Simulation summary

HSE06@PBE predicts that α-quartz BeF₂ (0001) (space group P3₁21, No. 152) (8.8 Å film) has a calculated direct band gap of 9.454 eV. MACE-MPA-0 (machine-learned potential) gives Ti on the Zr site (site 2 of 2) in ordered Hf₀.₅Zr₀.₅H₂ (space group Imma, No. 74) (1 in 4) (remark: doubtful: it relaxed to a cell whose proportions differ from the given one's by over 8%) an energy of substitution of 0.33 eV. LDA gives a neutral O self-interstitial in GaInCu₂O₄ (space group P3̄m1, No. 164) (32-atom cell) a calculated energy gap between occupied and unoccupied states of 0.000 eV. rev-vdW-DF2 predicts that a nanosheet of HgPbTe₂ (space group P3m1, No. 156) (3 layers) has a cleavage energy of 0.29 J/m^2. MS2 gives orthorhombic MnP (space group Pnma) a magnetization M of 0.73 μB/atom. Experimentally, it has a saturation moment per atom of 0.6 μB. r2SCAN+D3(BJ)-ATM predicts that a neutral Ti vacancy in TiNbCN (space group P-1) (32-atom cell) has a mean density of states in a window of roughly ±0.4 eV centred on E_F of 0.298 states/eV per atom. LDA predicts that 211 MAX phase AlV₂C (101̄0) (7.6 Å film) has a calculated energy band gap of 0.00 eV. In the lab, bulk AlV2C (MAX phase, P63/mmc) shows a band gap of 0 eV (a metal, no gap). HSE06 gives zircon-type VGdO₄ a magnetization M of 1.17 μB/atom.